Crystal	Symmetry	Functional	Room-temperature resistivity [μΩ-cm]
molybdenum mononitride (MoN)	P6$_3$/mmc	PBEsol	15
PdBi$_2$	Fm$\bar{3}$m	r²SCAN	11
Ca$_3$SnH	Pm$\bar{3}$m	r²SCAN	26
LiYZn$_4$	Cmmm	r²SCAN	28
Li$_2$Pt$_2$H$_3$	Cmmm	r²SCAN	4
ScPdAu3	Cm	r²SCAN	13
BaMg$_2$Ag$_4$Si$_2$	P4/mmm	PBEsol	15
CaNiH3	Pm-3m	PBEsol	3
Cu$_2$Be	I4/mmm	r²SCAN	4
ZrGeAs	P4/nmm	PBEsol	19
HfCu$_2$P$_2$	P$\bar{3}$m1	r²SCAN	25
ordered Sr$_{0.5}$Ca$_{0.5}$Pd$_2$	F$\bar{4}$3m	r²SCAN	22